DFT results

According to DFT (r2SCAN), a silver dopant on an aluminum site in GaAl$_{7}$N$_{8}$ [Cm, #8] (an ordered alloy, on the 2a site with 4 N neighbours at a mean 1.90 Å) (remark: the spin is unsure) has a local magnetic moment on the Ag atom in charge state -1, within its PAW sphere of 0.28 μ_B.
At the DFT (r2SCAN) level, an interstitial silver atom in alpha-Ga$_{2}$O$_{3}$ [R$\bar{3}$c, #167] (remark: the spin is unsure; a lower state may be missing) shows a local magnetic moment on the Ag atom in charge state +2, within its PAW sphere of 0.41 μ_B.